trigonal Sn₂Te₃ (P3̄m1)
functional: HSE
electronic DOS in a window of about ±0.2 eV centered on the Fermi energy: 0.405 states/eV per atom

ZrTaW2Si2 (Fmm2)
functional: r²SCAN
electronic DOS in a window of about ±0.2 eV centered on the Fermi energy: 0.709 states/eV per atom
ħω_p (directional average): 4.178 eV
directionally averaged resistivity–mean free path product: 11.69 10⁻¹⁶ Ω m²

tetragonal SrPbP (P4/nmm), P = 3 GPa
functional: GGA-PBEsol
electronic DOS in a window of about ±0.2 eV centered on the Fermi energy: 0.249 states/eV per atom

tetragonal MgSc₂Hf (P4/mmm)
functional: SCAN
electronic DOS in a window of about ±0.2 eV centered on the Fermi energy: 0.964 states/eV per atom
mean magnitude of the group velocity on the Fermi surface: 2.393 10⁵ m/s

hexagonal YZn₂Al₃ (P6/mmm)
functional: GGA-PBEsol
electronic DOS in a window of about ±0.2 eV centered on the Fermi energy: 0.400 states/eV per atom
ħω_p (directional average): 5.585 eV
ħω_p,ab: 5.443 eV
free-carrier plasma energy in the c direction: 5.858 eV
directionally averaged resistivity–mean free path product: 11.74 10⁻¹⁶ Ω m²
product of resistivity and electron mean free path in the ab plane: 12.65 10⁻¹⁶ Ω m²

Sn3Ge4C (P3m1), +2% uniaxial strain along [0001], other dimensions held
functional: PBEsol+D3(BJ)
remark: doubtful
electronic DOS in a window of about ±0.2 eV centered on the Fermi energy: 0.139 states/eV per atom

trigonal Y₃PSe₂ (P3̄m1), using the Y₃PS₂ cell parameters
functional: r²SCAN
electronic DOS in a window of about ±0.2 eV centered on the Fermi energy: 0.361 states/eV per atom
ħω_p (directional average): 5.781 eV
ħω_p,ab: 5.762 eV
free-carrier plasma energy in the c direction: 5.819 eV
directionally averaged resistivity–mean free path product: 13.38 10⁻¹⁶ Ω m²
product of resistivity and electron mean free path in the ab plane: 13.58 10⁻¹⁶ Ω m²

SrPdCuGe2 (I-4m2), at 4 GPa
functional: r²SCAN
electronic DOS in a window of about ±0.2 eV centered on the Fermi energy: 0.441 states/eV per atom

trigonal Rh₂Al₂Sn (P3̄m1), using the Rh₂In₂Sn cell parameters
functional: r²SCAN
electronic DOS in a window of about ±0.2 eV centered on the Fermi energy: 0.452 states/eV per atom

orthorhombic Hf₃Mn₂In (Cmmm)
functional: HSE
remark: doubtful: a missing or small moment may come from starting with too little spin, or none
electronic DOS in a window of about ±0.2 eV centered on the Fermi energy: 0.587 states/eV per atom

tetragonal VCo₃Al₂ (P4/mmm), uniaxial strain ∥ [001]: -2.4%
functional: PBEsol+SOC
electronic DOS in a window of about ±0.2 eV centered on the Fermi energy: 0.828 states/eV per atom
maximum local spin moment: 0.641 Bohr magnetons
highest atom-resolved orbital moment m_L in absolute value: 0.019 Bohr magnetons

tetragonal NbNi₄ (I4/m), using the NbPt₄ cell parameters
functional: GGA-PBEsol
electronic DOS in a window of about ±0.2 eV centered on the Fermi energy: 1.734 states/eV per atom

W2MoAl (P42/mmc)
functional: r²SCAN
electronic DOS in a window of about ±0.2 eV centered on the Fermi energy: 0.407 states/eV per atom

cubic NiPtAl₂ (Fm3̄m)
functional: HSE12s
electronic DOS in a window of about ±0.2 eV centered on the Fermi energy: 0.281 states/eV per atom
mean magnitude of the group velocity on the Fermi surface: 10.88 10⁵ m/s
G_VRH: 52.24 GPa
isotropic Young's modulus in the Voigt–Reuss–Hill (VRH) scheme: 143.4 GPa
elastic tensor component C11: 214.1 GPa
elastic tensor component C12: 175.4 GPa

orthorhombic ordered W₀.₇₅Mo₀.₂₅ (Cmmm), using the W₃Cr cell parameters
functional: HSE
electronic DOS in a window of about ±0.2 eV centered on the Fermi energy: 0.348 states/eV per atom
mean magnitude of the group velocity on the Fermi surface: 8.637 10⁵ m/s

tetragonal TaNi₆In (P4/mmm)
functional: GGA-PBEsol
electronic DOS in a window of about ±0.2 eV centered on the Fermi energy: 0.185 states/eV per atom
G_VRH: 103.1 GPa
isotropic Young's modulus in the Voigt–Reuss–Hill (VRH) scheme: 265.4 GPa
elastic tensor component C11: 311.2 GPa
elastic tensor component C12: 158.9 GPa
elastic tensor component C13: 157.4 GPa

tetragonal BaCd₂AgSi (I4mm)
functional: r2SCAN+SOC
electronic DOS in a window of about ±0.2 eV centered on the Fermi energy: 0.348 states/eV per atom

tetragonal VAu₃Cu₂ (P4/mmm), using the VPd₃Cu₂ cell parameters
functional: WC
electronic DOS in a window of about ±0.2 eV centered on the Fermi energy: 0.597 states/eV per atom

Ru2PtNi (Cmmm), +0.8% biaxial strain in the (100) plane
functional: LAK
electronic DOS in a window of about ±0.2 eV centered on the Fermi energy: 1.470 states/eV per atom
mean magnitude of the group velocity on the Fermi surface: 3.625 10⁵ m/s
elastic strain energy: 1.940 meV per atom
direction-averaged in-plane stress σ_ip (positive for tension): 2.839 GPa

trigonal La₂AgIn₃ (P3m1), P = 3 GPa
functional: HISS
electronic DOS in a window of about ±0.2 eV centered on the Fermi energy: 0.125 states/eV per atom

Ti6SnTe2 (P-62m)
functional: GGA-PBEsol
electronic DOS in a window of about ±0.2 eV centered on the Fermi energy: 1.302 states/eV per atom
spin polarization P close to the Fermi level: 9.18 %
maximum local spin moment: 0.169 Bohr magnetons

HfZrPtSe6 (P3m1), +1.12% shear strain between [11-20] and [1-100]
functional: rVV10
electronic DOS in a window of about ±0.2 eV centered on the Fermi energy: 0.098 states/eV per atom
elastic strain energy: 0.431 meV per atom
τ_shear: 0.498 GPa

rhombohedral ruthenium(III) oxide (R3̄c)
functional: DFT-LDA
electronic DOS in a window of about ±0.2 eV centered on the Fermi energy: 0.668 states/eV per atom

Ca3NiAl3Si2 (P-62m)
functional: OFR2
remark: doubtful
electronic DOS in a window of about ±0.2 eV centered on the Fermi energy: 0.454 states/eV per atom

tetragonal Zn₃Sc₂Os (P4/mmm)
functional: r2SCAN+SOC
remark: doubtful
electronic DOS in a window of about ±0.2 eV centered on the Fermi energy: 0.333 states/eV per atom

TaPd3 (Pmmn)
functional: WC
electronic DOS in a window of about ±0.2 eV centered on the Fermi energy: 0.535 states/eV per atom

tetragonal TiNi₆In (P4/mmm)
functional: BEEF-vdW
electronic DOS in a window of about ±0.2 eV centered on the Fermi energy: 0.868 states/eV per atom

orthorhombic BaCaIrAgN (Imma), ε_biax = +1% in the (001) plane
functional: HISS+SOC
electronic DOS in a window of about ±0.2 eV centered on the Fermi energy: 0.396 states/eV per atom
elastic strain energy: 2.779 meV per atom
direction-averaged in-plane stress σ_ip (positive for tension): 2.000 GPa

orthorhombic Ti₂PtAl₃ (Cmmm)
functional: TM
electronic DOS in a window of about ±0.2 eV centered on the Fermi energy: 0.649 states/eV per atom

orthorhombic Zr₄IrCu (Cmmm)
functional: rMS-RPBEl
electronic DOS in a window of about ±0.2 eV centered on the Fermi energy: 0.537 states/eV per atom

hexagonal PdAg (P6̄m2)
functional: DFT-LDA
electronic DOS in a window of about ±0.2 eV centered on the Fermi energy: 0.460 states/eV per atom
mean magnitude of the group velocity on the Fermi surface: 7.001 10⁵ m/s

tetragonal Ge₂N₂O (I4/mmm)
functional: r²SCAN
electronic DOS in a window of about ±0.2 eV centered on the Fermi energy: 0.080 states/eV per atom